compound  space group  theory  calculated energy gap [eV]
BaAl2AgGe  I4mm  HSE06  0.00